DFT results

With HSE06-D3(BJ)//r²SCAN+rVV10, we obtain for the reaction N-H* + MoO2Cl2 → N-MoO2Cl* + HCl (first ligand exchange) on 2×1-reconstructed Si(100) with NH2 and H sharing each dimer and no alternation of the NH2 side along the row (in-plane supercell area 1.18 nm²) (remark: r2SCAN+rVV10 missed its lab check on barriers) an E_a (relative to the adsorbed state) of 0.53 eV, an apparent activation energy (TS relative to the separated reactants) of -0.83 eV, an E_a,rev (from an intermediate) of 0.43 eV and a maximum uphill energy along the full pathway through desorption, from any state to any later one of 1.14 eV. With rev-vdW-DF2 on r²SCAN+rVV10 geometries, we obtain for isolated Al atom on a suspended pristine 1H-MoS2 monolayer (remark: not checked against measurements) a barrier to cross the sheet from its landing position of 3.80 eV. With ωB97M-V/C-PCM//B3LYP-D4, we obtain for Si nitride Si-N bond cleavage by H3PO4 + H3O⁺ (Si(NH2)3-N(SiH3)2 cluster, water as solvent) (with 3 extra water molecules treated explicitly, 1 mol L⁻¹ preassembled etchant, via an associative pathway) (remark: this method missed its lab check; the change with temperature is unreliable; probably overstates the barrier, as another protonated group would leave first; ωB97M-V's Si-N barriers are far below those from measured etch rates) a log₁₀(k_TST/s⁻¹) per bond (80 °C, [preassociated etchant] = 1 M) of 1.8 and a log₁₀(k_TST/s⁻¹) per bond (160 °C, [preassociated etchant] = 1 M) of 3.6. Calculations on a surface Ru atom (bonded to O and 9 Ru, and to Br of the adsorbate; 1.1 Å below the adsorbate-free surface's top heavy atom; one of 3 alike) beside reacted SiBr4 (split into Br2Si (on O and Ru) and 2 × Br (on Ru)) on (0001) face of ruthenium with 25% of its hcp hollows filled by oxygen in a 2×2 superstructure (surface concentration Γ = 0.99 nm⁻²) with r²SCAN+rVV10 (remark: other products may be lower) yield a Ru–O bond length of 2.03 Å, a min. Ru-Ru bond distance of 2.61 Å, a length of the longest ruthenium–ruthenium bond of 2.84 Å and a Ru–Br(ads) bond length of 2.61 Å. Calculations on an interstitial Ru atom (Ru_i) in m-HfO2 (charge +1, spin 1/2, about Ci symmetry, nucleus: O with 4 Hf at 2.15 to 2.28 Å, 2.67 Å from the atom with the most spin, mean of 2 alike) with r²SCAN on HSE06 geometries (remark: in a test radical the isotropic part was over 25% off the all-electron value) yield a Fermi contact hyperfine coupling a_iso of ¹⁷O of -47.6 MHz and an anisotropic ¹⁷O hyperfine coupling constant b (A∥ = a + 2b) of -8.70 MHz. With r²SCAN-D4//ωB97X-D3(BJ), we obtain for gaseous AuH (name: gold monohydride) (remark: not checked against measurements) a vertical ionisation energy (VIE) of 10.23 eV, an IE_ad of 10.23 eV, an E(neutral) − E(anion) with both at the neutral equilibrium geometry of 0.79 eV, an electron affinity (adiabatic) of 0.84 eV and a vertical detachment energy of the anion of 0.94 eV. Calculations on the loss of one H atom from adsorbed COH to the Al/Ni-terminated NiAl(110) surface, leaving CO* and H* with rev-vdW-DF2 (remark: not checked against measurements) yield a reaction energy with each species adsorbed separately of -1.04 eV. With PBEsol on HSE06 geometries, we obtain for Zn substituting for Si (Zn_Si) in quartz (O2Si) (P3221) (charge -1, spin 1/2, about C2 symmetry, nucleus: O with 2 Si at 1.60 to 1.62 Å, 2.59 Å from the atom with the most spin, mean of 2 alike) a Fermi contact hyperfine coupling a_iso of ¹⁷O of -6.22 MHz, an anisotropic ¹⁷O hyperfine coupling constant b (A∥ = a + 2b) of -2.44 MHz, a ¹⁷O quadrupole coupling constant of -4.97 MHz and a spin-up minus spin-down electron count in the atom's Voronoi cell of 0.015 electrons.